First-principles data

According to LAK on r²SCAN geometries, an O atom (neighbours Ga at 1.82 Å (which has 4 O), Ga at 1.89 Å (3 O), In at 2.06 Å (5 O); 3.01 Å from the defect) at an O vacancy (charge 0; the missing O was bonded to 2 In, 1 Ga and 1 Zn; nearest metals Ga at 1.4 Å, Zn at 1.6 Å, In at 2.5 Å, In at 2.9 Å and Ga at 3.1 Å) in low-density non-crystalline InGaZnO4 (mass density 5.53 g/cm³) (remark: such values missed their lab check; a learned potential made the glass) has an oxygen-17 quadrupolar coupling C_Q of 4.77 MHz and a η_Q of 0.42. At the HSE06 on r²SCAN geometries level, an O atom (bonded to 3 In and 1 Zn at 1.96 to 2.26 Å) in non-crystalline In–Ga–Zn oxide with [In]:[Ga]:[Zn] = 3:1:1 (defect-free, quenched sample 1) (remark: such values missed their lab check; a learned potential made the glass) shows an oxygen-17 quadrupolar coupling C_Q of -2.41 MHz.